HfNb3Ga2C2 (space group P3m1) by DFT (r2SCAN) => volume 14.8 Å³/atom
Ir2NbSb2Sc (space group Pmn21) by DFT (r2SCAN) => bulk over shear modulus 2.17, longitudinal sound speed 4.97 km/s, transverse sound speed 2.66 km/s, mean sound speed 2.97 km/s, Debye temperature 324 K, minimum lattice thermal conductivity 0.77 W/(m K)
Zr3Fe4Ge2Si2 (space group Immm) by DFT (r2SCAN) => electrons per atom (filled shells, Ge 4p) 3.1, band centre from the Fermi level (filled shells, Ge 4p) -3.38 eV, electrons per atom (filled shells, Si 3p) 3.2, band centre from the Fermi level (filled shells, Si 3p) -3.79 eV
CaRuZn (space group Imma) by DFT (r2SCAN) => permittivity at 633 nm (ε1) -6.2, permittivity at 633 nm (ε2) 20